DFT results

Calculations on Hf-doped rutile TiO$_{2}$ (2 Hf replacing Ti in 8 formula units) (single SQS, zero stress, space group P1, ideal rutile axes with a ≤ b) with LDA (remark: not checked against measurements) yield a lattice constant a of 4.618 Å, a lattice constant b of 4.620 Å, a lattice constant c of 2.988 Å, a volume per formula unit of 31.88 Å³ and a largest deviation of a cell angle from 90° of 0.1 degrees.
With DD-PBE0, we obtain for a doubly H-occupied O vacancy in amorphous indium gallium zinc oxide (In:Ga:Zn = 2:3:1) (mean across sites) (remark: a learned potential made the glass; not checked against measurements) a reaction energy per H of filling the vacancy from H2 gas (negative if favourable) (charge 0 when empty and 0 when filled, Fermi level at the conduction band minimum) of 0.24 eV and a reaction energy per H of filling the vacancy from H2 gas (negative if favourable) (charge +2 when empty and 0 when filled, Fermi level at the conduction band minimum) of -0.36 eV.
With r²SCAN+rVV10//PBE0-D3(BJ), we obtain for the gas-phase reaction Al(CH2CHCH2)(C2H5)2 → AlH(CH2CHCH2)(C2H5) + C2H4 (remark: the same calculation in ωB97M-V missed its lab check on main-group barriers; a bond opens before this saddle, over an unknown barrier) an activation enthalpy at 298 K (one step) of 127.4 kJ/mol.
With PBE0-D3(BJ)//ωB97X-D3(BJ), we obtain for the gas-phase dissociative electron attachment e⁻ + MoCl3(OEt) → MoCl2(OEt)⁻ + Cl (remark: not checked against measurements) a thermochemical threshold energy at 0 K of 1.78 eV.
Calculations on Si/Ti-terminated Ti$_{5}$Si$_{3}$(0001) with adsorbed SiF$_{4}$ with optB88-vdW//rev-vdW-DF2 (remark: the same calculation in rev-vdW-DF2 missed its lab check on binding energies; the program warned about an electronic state) yield a harmonic free energy of adsorption at 10 Pa (200 °C) of -0.27 eV, a harmonic free energy of adsorption at 10 Pa (300 °C) of -0.02 eV and a harmonic free energy of adsorption at 10 Pa (400 °C) of 0.23 eV.
With r²SCAN-D4//PBE0-D3(BJ), we obtain for the gas-phase reaction Nb(NMe2)5 + H2 → NbH(NMe2)4 + HNMe2 (remark: not checked against measurements) an activation enthalpy at 298 K (one step, from separated reactants) of 86.5 kJ/mol.
Calculations on the aqueous conversion of [Pb(C3H4N2)(H2O)3]²⁺ (distorted seesaw, singlet, ligand bound by 1 ring N, protonated at ring N) to [Pb(C3H4N2)(H2O)2]²⁺ (trigonal pyramidal, singlet, ligand bound by 1 ring N, protonated at ring N) (balanced by liquid water; ligand, in any protonation state: imidazole) with ωB97M-V/SMD//B3LYP-D4 with no outer waters (remark: not checked against measurements) yield a standard Gibbs energy change at 25 °C of 4.4 kJ/mol.
Calculations on the (Na$_{Zn}$ + H$_{i}$) complex in zinc-blende ZnS (F-43m, cubic) (charge 0, C3v symmetry, local vibrational mode: the 4th highest of 8, mostly of atoms other than the defect's H and Na) with r2SCAN (remark: may lie within the host's longitudinal optical band) yield a harmonic wavenumber of 363 cm-1.
Calculations on a substrate-free ZrO$_{2}$ film with a thickness of 6 cation layers, cut parallel to the (001) plane of the polar Pca21 crystal ([001] polar axis, F⁻ ions added on the positive face and oxygen replaced with fluorine on the negative, 2 per face per 27 Å², face polarity from the unrelaxed cut) with r²SCAN+rVV10 (remark: not checked against measurements; the film left that phase as it relaxed, and what it became depends on the search) yield an excess stress per face along the cell's 5.06 Å edge (positive if tensile) of -0.21 N/m, an excess stress per face perpendicular to the cell's 5.06 Å edge (positive if tensile) of 1.07 N/m and a magnitude of the shear excess stress per face along the cell's 5.06 Å edge of 1.02 N/m.
Calculations on a vacancy of Ti in anatase TiO2 (I41/amd) (charge -4) with r2SCAN (remark: such values missed their lab check, which had only other elements) yield an initial-state Ti 2p binding-energy shift from the perfect crystal (mean over 4 atoms 2.9 Å from the defect's centre) of -0.90 eV and an initial-state Ti 2p binding-energy shift from the perfect crystal (mean over 4 atoms 3.7 Å from the defect's centre) of -0.66 eV.
Calculations on (cyclopentadienyl)tris(dimethylamido)hafnium adsorbed on a full inhibitor layer of trimethoxy(phenyl)silane (bound by SiPh(OMe)3 → SiC9H13O3* + ½ H2; 1.3 per nm²) on pristine W(110) (A = 1.48 nm², P = 10 Pa) with transition-state theory on r²SCAN+rVV10 (remark: not checked against measurements; with estimated vibrations) yield a log10 of the equilibrium fractional coverage by the intact molecule, ignoring reactions (250 °C) of -4.8.
With HSE06, we obtain for Ti$_{2}$InC (P6$_{3}$/mmc, hexagonal) (r2SCAN-optimized geometry) a product ρλ of resistivity and mean free path (constant mean free path, along a) of 14.5 ×10⁻¹⁶ Ω m², a product ρλ of resistivity and mean free path (constant mean free path, along c) of 82.9 ×10⁻¹⁶ Ω m² and a product ρλ of resistivity and mean free path (constant mean free path, from the conductivity's mean over directions) of 20.0 ×10⁻¹⁶ Ω m².